Calculated properties

r2SCAN+U gives cobalt pyroarsenate (P2_1/c) a net moment of 0.00 μB per atom.